Formula  Space group  Method  Calculated bandgap [eV]
Pb₃S₂Se  I4/mmm, #139  HSE06  0.8